Simulation summary

[hybrid DFT (HSE06)] trigonal HfNiNd₂As₂F₄ (No. 156) (remark: 4f levels left out): calculated band gap = 0.83 eV
[r²SCAN+rVV10] Ca3RhBi3 (Pnma): calculated band gap = 0.00 eV
[r²SCAN+rVV10] triclinic MoSnMg₂Se₆ (No. 1): calculated band gap = 0.00 eV
[HSE06+D3] triclinic MgCrC₂O₆ (No. 2): calculated band gap = 3.82 eV
[hybrid DFT (HSE06)] cubic double perovskite TaAlSr₂O₆: calculated band gap = 5.23 eV
[HSE06+D3] ScHfC2N5 (P-1): calculated band gap = 2.76 eV
[DFT (r2SCAN)] hexagonal ScSiCN (No. 186): calculated band gap = 2.04 eV
[hybrid DFT (HSE06)] orthorhombic PdK₃O₂ (No. 62): calculated band gap = 1.81 eV
[DFT (r2SCAN)] monoclinic MoIr₂CrO₁₀ (No. 7): calculated band gap = 0.00 eV
[hybrid DFT (HSE06)] Cd3InCr8AsSe3S12 (Pm): calculated band gap = 1.24 eV
[DFT (r2SCAN)] TaRhZn (P4/nmm): calculated band gap = 0.00 eV
[GW (G0W0 from r²SCAN)] β-SrCN₂ (No. 166): calculated band gap = 5.51 eV
[r²SCAN+U+rVV10] monoclinic FeGeF₇ (No. 14): calculated band gap = 3.66 eV
[hybrid DFT (HSE06)] tetragonal Al₅NaP₄Te₂ (No. 119): calculated band gap = 0.98 eV
[hybrid DFT (HSE06)] rhombohedral WAlO₃ (No. 148): calculated band gap = 0.87 eV
[DFT (r2SCAN)] monoclinic TiMnNd₂O₆ (No. 14) (remark: 4f levels left out): calculated band gap = 1.45 eV